Computed values

PBEsol run on orthorhombic NiSi in Pnma, #62, Ni_Si-V_Si pair (remark: the same calculation in r2SCAN missed its lab check on diffusion in compounds; its lowest form is Ni vacancy plus 2 × Ni on Si's site; a lower path may exist) finished: Em (∥ c) from the lowest metastable minimum on the path = 1.52 eV, transition-state energy for migration along the c axis, referenced to the unreconstructed defect = 1.64 eV
RPBE run on V_Ti at the Si-terminated (100) surface of FeB-type TiSi, unreconstructed surface, lowest-energy termination (remark: the same calculation in r2SCAN missed its lab check on pure metals' adatoms; its lowest form is Si vacancy plus Ti vacancy plus Si adatom; a lower path may exist; a lower form of the defect may exist; uses lower magnetic states in which it wasn't relaxed; this ideal face wouldn't be stable in equilibrium) finished: diffusion barrier across [010] measured from the lowest-energy metastable state on the pathway = 3.60 eV, saddle-point energy Esp for jumps transverse to [010], measured from the unreconstructed defect = 3.07 eV
RPBE run on orthorhombic ScSi in Cmcm, #63, Si_Sc-V_Sc pair (remark: the same calculation in r2SCAN missed its lab check on diffusion in compounds; its lowest form is 2 × Sc vacancy plus Si interstitial; a lower path may exist) finished: diffusion barrier along [010] with the lowest metastable state along the pathway as the energy zero = 1.80 eV, energy of the saddle point for b-axis diffusion above the unreconstructed defect configuration = 1.84 eV, Em along c = 1.57 eV, Q∥c (formation plus migration), stoichiometric crystal at 300 °C = 5.96 eV, Em (∥ c) from the lowest metastable minimum on the path = 1.51 eV, transition-state energy for migration along the c axis, referenced to the unreconstructed defect = 1.56 eV
r²SCAN run on orthorhombic LuSi in Cmcm, #63, Si_Lu-V_Lu pair (remark: this method missed its lab check on diffusion in compounds; its lowest form is 2 × Lu vacancy plus Si interstitial; a lower path may exist) finished: diffusion barrier along [010] with the lowest metastable state along the pathway as the energy zero = 1.89 eV, energy of the saddle point for b-axis diffusion above the unreconstructed defect configuration = 1.98 eV, Em along c = 1.72 eV, Q∥c (formation plus migration), stoichiometric crystal at 300 °C = 6.48 eV, Em (∥ c) from the lowest metastable minimum on the path = 1.58 eV, transition-state energy for migration along the c axis, referenced to the unreconstructed defect = 1.67 eV